- Pb3Mg2S5 (C2/m), on the lattice of Pb3Cd2S5: mBJ theoretical lowest direct band-gap energy E_dir 2.078 eV
- AlCd4GaPd2 (P-6m2), biaxial ε_∥ = +1.2%, (0001) plane: r²SCAN lattice parameter along the a axis 4.454 Å, length of lattice vector c 8.731 Å, crystallographic density D_x 8.406 g/cm^3, ⟨d_NN⟩ 2.719 Å, shortest Pd nearest-neighbour distance 2.571 Å, longest Pd bond length in the first coordination shell 2.982 Å
- CdRuNi2C (P4/mmm): AM05 formation enthalpy 0.02 eV/atom
- AuHf3 (P4/mmm): r²SCAN crystallographic density D_x 14.77 g/cm^3, lattice parameter along the a axis 3.185 Å, average Hf-site bond length (12 nearest neighbors) 3.101 Å